V3As2 (P4/m), Ga substituting for As (8-fold site), 1 in 16
functional: r2SCAN
remark: doubtful
substitution energy: 1.28 eV

chalcopyrite CuGaTe2 (I-42d), Al substituting for Cu, 1 in 8
functional: r2SCAN
remark: doubtful
substitution energy: 1.51 eV

Ti5TaIr2 (P-4m2), Ni substituting for Ir, 1 in 8
functional: r²SCAN+rVV10
substitution energy: 1.79 eV

D03 AlCu3, platinum at the aluminum position (PtAl), 1-in-8 replacement
functional: r2SCAN
remark: doubtful
substitution energy: 0.37 eV

MnMo2Ti (F-43m), nickel at the manganese position (NiMn), 1-in-8 replacement
functional: r2SCAN
substitution energy: -0.42 eV

CuPtTe4 (P2/m), silver at the copper position (AgCu), 1-in-8 replacement
functional: r2SCAN
substitution energy: 0.08 eV

L12 PtNi3 (Pm-3m), Be substituting for Ni, 1 in 24
functional: r2SCAN
substitution energy: -0.66 eV

hexagonal perovskite Nb4Ba5O15, gallium at the niobium position (GaNb) (3-fold site), 1-in-4 replacement
functional: optB88-vdW
remark: doubtful: it includes the strain energy of another functional's geometry
substitution energy: 8.02 eV

Mn3CuMgO8 (C2/m), antimony at the manganese position (SbMn) (site 1 of 2), 1-in-6 replacement
functional: PBEsol
remark: doubtful
substitution energy: 1.20 eV

CuLuO2 (R-3m), zirconium at the lutetium position (ZrLu), 1-in-7 replacement
functional: PBEsol
remark: doubtful
substitution energy: 1.77 eV

ordered Cd0.5Hg0.5Te (P3m1), bismuth at the tellurium position (BiTe) (site 4 of 6), 1-in-24 replacement
functional: r2SCAN
substitution energy: 1.24 eV

Ti8GaC4 (C2/m), Mn substituting for Ti (site 2 of 2), 1 in 16
functional: r²SCAN-L
remark: doubtful: it includes the strain energy of another functional's geometry
substitution energy: 1.58 eV